DFT (r2SCAN) predicts that rhombohedral Ir3 Sc4 Zn1 [R-3m, #166] has a small-sphere absorption in water over the 400–700 nm range of 21 μm²/μm³ and a small-sphere absorption in water over the 700–1350 nm range of 3.8 μm²/μm³.
DFT (r2SCAN) predicts that orthorhombic La2 Mg4 Ni1 Ru1 [Amm2, #38] has a small-sphere absorption in water over the 400–700 nm range of 16 μm²/μm³ and a small-sphere absorption in water over the 700–1350 nm range of 5.0 μm²/μm³.
DFT (r2SCAN) gives orthorhombic Cu5 Pd3 [Cmmm, #65] a small-sphere absorption in water over the 400–700 nm range of 20 μm²/μm³ and a small-sphere absorption in water over the 700–1350 nm range of 5.3 μm²/μm³.
DFT (r2SCAN) gives Li2PaCoH8 [P2/m] a small-sphere absorption in water over the 400–700 nm range of 5.6 μm²/μm³ and a small-sphere absorption in water over the 700–1350 nm range of 14 μm²/μm³.
DFT (r2SCAN) predicts that LiYPb2 [P4/mmm] has a small-sphere absorption in water over the 400–700 nm range of 20 μm²/μm³ and a small-sphere absorption in water over the 700–1350 nm range of 4.3 μm²/μm³.
DFT (r2SCAN) predicts that BaAu3Al2 [Cmcm] has a small-sphere absorption in water over the 400–700 nm range of 19 μm²/μm³ and a small-sphere absorption in water over the 700–1350 nm range of 6.4 μm²/μm³.
DFT (r2SCAN) predicts that orthorhombic Ag3 Cu2 Pd7 [Fmmm, #69] has a small-sphere absorption in water over the 400–700 nm range of 21 μm²/μm³ and a small-sphere absorption in water over the 700–1350 nm range of 4.6 μm²/μm³.
DFT (r2SCAN) predicts that rhombohedral As1 Sc8 Se3 Te4 [R-3m, #166] has a small-sphere absorption in water over the 400–700 nm range of 18 μm²/μm³ and a small-sphere absorption in water over the 700–1350 nm range of 13 μm²/μm³.
DFT (r2SCAN) predicts that LaPd4Zn2Al [R-3m] has a small-sphere absorption in water over the 400–700 nm range of 27 μm²/μm³ and a small-sphere absorption in water over the 700–1350 nm range of 3.6 μm²/μm³.
DFT (r2SCAN) predicts that tetragonal Co1 Ga2 Ni1 [P4/mmm, #123] has a small-sphere absorption in water over the 400–700 nm range of 19 μm²/μm³ and a small-sphere absorption in water over the 700–1350 nm range of 9.7 μm²/μm³.
r²SCAN+rVV10 gives tetragonal As2 Bi1 Ca4 [I-42d, #122] a small-sphere absorption in water over the 400–700 nm range of 5.7 μm²/μm³ and a small-sphere absorption in water over the 700–1350 nm range of 13 μm²/μm³.
DFT (r2SCAN) predicts that monoclinic B2 La4 N5 [C2/m, #12] has a small-sphere absorption in water over the 400–700 nm range of 7.6 μm²/μm³ and a small-sphere absorption in water over the 700–1350 nm range of 6.4 μm²/μm³.
DFT (r2SCAN) predicts that orthorhombic Si6 Sr1 [Cmcm, #63] has a small-sphere absorption in water over the 400–700 nm range of 7.3 μm²/μm³ and a small-sphere absorption in water over the 700–1350 nm range of 4.6 μm²/μm³.
DFT (r2SCAN) predicts that orthorhombic Co1 P1 Te1 [Pmn2₁, #31] has a small-sphere absorption in water over the 400–700 nm range of 7.2 μm²/μm³ and a small-sphere absorption in water over the 700–1350 nm range of 1.4 μm²/μm³.
DFT (r2SCAN) gives tetragonal Al4 Ni3 Pt1 [P4/mmm, #123] a small-sphere absorption in water over the 400–700 nm range of 20 μm²/μm³ and a small-sphere absorption in water over the 700–1350 nm range of 8.3 μm²/μm³.
r²SCAN+rVV10 predicts that tetragonal Mn1 Sb2 Sr1 [P4/nmm, #129] has a small-sphere absorption in water over the 400–700 nm range of 17 μm²/μm³ and a small-sphere absorption in water over the 700–1350 nm range of 9.4 μm²/μm³.